Simulation summary

GGA-PBEsol gives a lone copper adatom at a close-packed step on Cu(100) whose edge has silicon in every second site (remark: the same calculation in r2SCAN+rVV10 missed its lab check on barriers; the added element's arrangement is assumed) a hopping barrier on the upper terrace of 0.644 eV, a hopping barrier along the step's foot of 0.417 eV, a barrier for descending the step by a hop, from its upper edge of 0.659 eV, a Ehrlich-Schwoebel barrier by a hop (descent saddle less terrace saddle) of -0.014 eV, a barrier for descending the step by exchange, from its upper edge of 0.551 eV and a Ehrlich-Schwoebel barrier by exchange (descent saddle less terrace saddle) of -0.122 eV.

GGA-PBEsol predicts that a single Ir adatom at an A-type step on Ir(111) with Al in every other edge site (remark: the same calculation in r2SCAN+rVV10 missed its lab check on barriers; the adatom is metastable, as it's lower once it enters or rearranges the surface; the added element's arrangement is assumed) has a hopping barrier on the upper terrace of 0.410 eV, a hopping barrier along the step's foot of 1.385 eV, a barrier for descending the step by a hop, from its upper edge of 1.047 eV, a Ehrlich-Schwoebel barrier by a hop (descent saddle less terrace saddle) of 0.053 eV, a barrier for descending the step by exchange, from its upper edge of 0.095 eV and a Ehrlich-Schwoebel barrier by exchange (descent saddle less terrace saddle) of -0.900 eV.

GGA-PBEsol gives a single Al adatom at a B-type step on Al(111) with Si in every other edge site (remark: the same calculation in r2SCAN+rVV10 missed its lab check on barriers; the added element's arrangement is assumed) a hopping barrier on the upper terrace of 0.104 eV, a hopping barrier along the step's foot of 0.386 eV, a barrier for descending the step by a hop, from its upper edge of 0.02 eV, a Ehrlich-Schwoebel barrier by a hop (descent saddle less terrace saddle) of -0.188 eV, a barrier for descending the step by exchange, from its upper edge of 0.049 eV and a Ehrlich-Schwoebel barrier by exchange (descent saddle less terrace saddle) of -0.158 eV.

RPBE gives a single Rh adatom at an A step (with a square microfacet), with Mn in every second site of its edge, of Rh(111) (remark: the same calculation in r2SCAN+rVV10 missed its lab check on barriers; the adatom is metastable, as it's lower once it enters or rearranges the surface; the added element's arrangement is assumed) a hopping barrier on the upper terrace of 0.157 eV and a hopping barrier along the step's foot of 0.747 eV.

RPBE gives one adsorbed W atom at a close-packed step edge of W(110) (remark: the same calculation in r2SCAN+rVV10 missed its lab check on barriers) a hopping barrier on the upper terrace of 0.938 eV, a hopping barrier along the step's foot of 0.849 eV, a barrier for descending the step by a hop, from its upper edge of 2.089 eV, a Ehrlich-Schwoebel barrier by a hop (descent saddle less terrace saddle) of 1.603 eV, a barrier for descending the step by exchange, from its upper edge of 1.249 eV and a Ehrlich-Schwoebel barrier by exchange (descent saddle less terrace saddle) of 0.763 eV.

r2SCAN+rVV10 gives a Ru monomer at a triangular-microfacet B step of Ru(0001) with every third edge atom replaced by Zn (remark: this method missed its lab check on barriers; the program warned about an electronic state; functionals disagree on its spin; the slab's magnetism may be an artefact; the added element's arrangement is assumed) a hopping barrier on the upper terrace of 0.624 eV, a hopping barrier along the step's foot of 0.907 eV, a barrier for descending the step by a hop, from its upper edge of 0.784 eV, a Ehrlich-Schwoebel barrier by a hop (descent saddle less terrace saddle) of 0.426 eV, a barrier for descending the step by exchange, from its upper edge of 0.192 eV and a Ehrlich-Schwoebel barrier by exchange (descent saddle less terrace saddle) of -0.167 eV.

GGA-PBEsol predicts that a single Cu adatom at a close-packed step of Ag(100) (remark: the same calculation in r2SCAN+rVV10 missed its lab check on barriers) has a hopping barrier on the upper terrace of 0.699 eV, a hopping barrier along the step's foot of 0.459 eV, a barrier for descending the step by a hop, from its upper edge of 0.878 eV, a Ehrlich-Schwoebel barrier by a hop (descent saddle less terrace saddle) of 0.218 eV, a barrier for descending the step by exchange, from its upper edge of 0.407 eV and a Ehrlich-Schwoebel barrier by exchange (descent saddle less terrace saddle) of -0.253 eV.

GGA-PBEsol gives an isolated W adatom at a close-packed step edge of Mo(110) (remark: the same calculation in r2SCAN+rVV10 missed its lab check on barriers) a hopping barrier on the upper terrace of 0.744 eV, a hopping barrier along the step's foot of 0.733 eV, a barrier for descending the step by a hop, from its upper edge of 1.857 eV, a Ehrlich-Schwoebel barrier by a hop (descent saddle less terrace saddle) of 1.526 eV, a barrier for descending the step by exchange, from its upper edge of 0.604 eV and a Ehrlich-Schwoebel barrier by exchange (descent saddle less terrace saddle) of 0.273 eV.

r2SCAN+rVV10 predicts that the isolated Ru adatom on Pt(111) at an A step (square microfacet) (remark: this method missed its lab check on barriers; the adatom is metastable, as it's lower once it enters or rearranges the surface; the slab's magnetism may be an artefact) has a hopping barrier on the upper terrace of 0.212 eV, a hopping barrier along the step's foot of 0.851 eV, a barrier for descending the step by a hop, from its upper edge of 0.542 eV, a Ehrlich-Schwoebel barrier by a hop (descent saddle less terrace saddle) of 0.202 eV, a barrier for descending the step by exchange, from its upper edge of 0.233 eV and a Ehrlich-Schwoebel barrier by exchange (descent saddle less terrace saddle) of -0.108 eV.